First-principles data

Crystal; Symmetry; Case; Method; Result
Ni3Al2Si; P4/mmm; -; r²SCAN; E_form -0.58 eV atom⁻¹
orthorhombic Sc₂CoIrSi₂; No. 26; -; r²SCAN; mean formation energy of a set of vacancies 2.30 eV
orthorhombic SrZnSe₂; No. 62; -; HSE; calculated VBM–CBM gap 2.57 eV
Ni12O13; C2/m; -; r2SCAN+U+rVV10; "density ρ 6.57 g/cm^3; E_hull (compound itself excluded from the hull) 69 meV atom⁻¹; electronic DOS g(E_F) 0.20 per eV per atom"
WIr; Pmma; -; r²SCAN; E_form -0.20 eV atom⁻¹
Sr7HgO8; Fm-3m; -; r²SCAN; calculated VBM–CBM gap 1.82 eV
triclinic NaFeAs₂O₇; No. 2; -; r2SCAN+U; average volume per atom 13.3 A^3/atom
A15 Mo₃Pt; No. 223; (211) facet; r²SCAN; workfunction 4.44 eV